monoclinic Ca₂Bi₂AlBO₈ (Cm); GGA-PBEsol; highest phonon frequency at q = 0 for the cell used in the calculation: 1206 cm^-1
tetragonal Fr₂AgYBr₂Cl₄ (I4/mmm); TM; formation energy per atom: -1.91 eV/atom